First-principles data

r2SCAN+rVV10 run on Bi cluster with 3 atoms on a free-standing MoS2 single layer containing V_S at one in 16 top S sites, most stable configuration found, no reaction with the surface (remark: this method missed its lab check) finished: mean adsorption energy per atom relative to free atoms (positive = exothermic) = 2.05 eV
LAK on r2SCAN geometries run on amorphous indium gallium zinc oxide with an atomic ratio of In:Ga:Zn = 4:1:1, In atom (bonded to 6 O; 3.40 Å from the defect) at interstitial H (charge -1; as a hydroxyl; nearest metals Zn at 2.3 Å, In at 2.6 Å, In at 2.6 Å, Zn at 2.9 Å and In at 3.0 Å) (remark: such values missed their lab check, which had only other elements; a learned potential made the glass; it may ionize in a larger cell; metals trap two of the electrons, and in HSE06 such forms are almost never as stable as charge +1) finished: ¹¹⁵In C_Q = -186 MHz
HISS run on monoclinic ZrO2 (space group P2_1/c), Zr_i defect, total spin moment of 1 μB in the +1 charge state and 0 μB in the 0 charge state (remark: the host also self-traps holes; such values missed their lab check) finished: classical (Franck-Condon) emission energy for radiative hole capture at charge 0 = 4.71 eV, vertical photoionisation energy for hole release from charge state +1 = 6.01 eV
r2SCAN run on amorphous indium gallium oxide with an atomic In:Ga ratio of 3:1, In atom (bonded to 6 O; 3.71 Å from the defect) at an O vacancy holding two H (charge +2; as one H on metal and a hydroxyl; the missing O was bonded to 2 In and 2 Ga; nearest metals Ga at 1.8 Å, In at 2.4 Å, Ga at 2.4 Å, In at 2.4 Å and Ga at 3.4 Å) (remark: not checked against measurements; a learned potential made the glass; without the cell's charged background, about 0.2 eV higher per unit of positive charge; with the core hole its sign may differ) finished: initial-state In 1s binding energy relative to the average for indium in the defect-free film = 0.23 eV, initial-state contribution to the In 1s binding energy shift, referenced to the same atom with no defect present = 0.17 eV
r2SCAN run on amorphous indium zinc oxide with an atomic In:Zn ratio of 1:1, Zn atom (bonded to 3 O; to 4 O without the defect; 1.94 Å from the defect) at an O vacancy with one H 2.0 Å away (charge -1; as H on metal; the missing O was bonded to 1 In and 3 Zn; the metals nearest to the vacant site are In at 1.6 Å, Zn at 1.9 Å, Zn at 2.1 Å, Zn at 2.6 Å and Zn at 3.3 Å) (remark: not checked against measurements; a learned potential made the glass; it may ionize in a larger cell; metals trap two of the electrons, and in HSE06 such forms are almost never as stable as charge +1; without the cell's charged background, about 0.2 eV higher per unit of positive charge; with the core hole its sign may differ) finished: initial-state Zn 1s binding energy relative to the average for zinc in the defect-free film = 0.65 eV, initial-state contribution to the Zn 1s binding energy shift, referenced to the same atom with no defect present = 0.63 eV
r2SCAN ΔSCF on HSE06 geometries run on Al2O3/GaN(0001) stack, Al atom (bonded to 4 O at 1.76 to 1.81 Å; 2.3 Å from the defect's centre; 4.7 Å into the amorphous Al2O3 from the interface at the Ga face (0001) of GaN) at interstitial H (charge +1; 2.6 Å into the amorphous Al2O3 from the interface at the Ga face (0001) of GaN) in a stack (remark: atoms' shifts narrowly missed their lab check; one small model of the interface; the glass has partly ordered; the frozen core made Al's shifts 12% off in test molecules) finished: Al 2p BE shift vs. the same atom without the defect = 0.93 eV
r2SCAN run on NbC (space group Fm-3m), Ti diffusing by the vacancy mechanism, Nb-site species + V_Nb pair, chemical-potential range cut off by elemental precipitation or spontaneous vacancies, stability against other compounds not imposed (remark: this method missed its lab check; diffusion in real samples may be far faster) finished: diffusion activation energy at the equilibrium vacancy concentration under Nb-rich conditions = 8.10 eV, diffusion activation energy at the equilibrium vacancy concentration under C-rich conditions = 8.04 eV
r2SCAN run on a Si dangling bond (backed by three O) with added Cl near the interface of SiO2 on Si0.5Ge0.5(001) strained to Si, 3.2 Å into the amorphous SiO2 from interface 2 (remark: one site in one model; the site was built around H, so may be tight; a lower structure may be missing; not checked against measurements) finished: energy released on binding a free Cl atom, with the defect in charge state 0 both before and after = 5.01 eV, E_bind(Cl) (relative to the isolated atom, ε_F at the VBM of Si0.5Ge0.5, positive if exothermic) = 5.01 eV, Cl binding energy relative to the gas-phase atom (positive when bound, E_F midway between the VBM and CBM of Si0.5Ge0.5) = 5.01 eV, binding energy relative to an isolated Cl atom with the Fermi level at the conduction band minimum of Si0.5Ge0.5 (positive = bound) = 5.01 eV